At the HSE06 level, TlUO3 (No. 221) shows an energy of formation of -2.7 eV per atom.

At the r2SCAN+rVV10 level, Bi2Ge7Te10 (No. 160) shows an energy of formation of -0.1 eV per atom.

At the HSE06 level, NaLu2HF6 (P3) shows an energy of formation of -3.5 eV per atom.

According to r2SCAN, LuAuTe2 (No. 156) has an energy of formation of -0.9 eV per atom.

At the r2SCAN+U level, Rb2CuScF6 (I4/mmm) (no spin) shows an energy of formation of -3.2 eV per atom.

At the PBE level, SrSiH8 (No. 163) shows an energy of formation of -0.1 eV per atom.

According to r2SCAN, Ca3GdSbTe3 (Pm-3m) has an energy of formation of -1.6 eV per atom.

At the r2SCAN level, Pa3Co2 (No. 148) shows an energy of formation of -0.2 eV per atom.

According to r2SCAN, Cs5Au3TeO3 (No. 164) has an energy of formation of -1.0 eV per atom.

According to r2SCAN, Ti4GaC3 (P63/mmc) has an energy of formation of -0.9 eV per atom.

According to r2SCAN+rVV10, K2LiFeI6 (No. 14) has an energy of formation of -1.0 eV per atom.

According to r2SCAN+rVV10, LiTaOCl4 (No. 12) has an energy of formation of -2.1 eV per atom.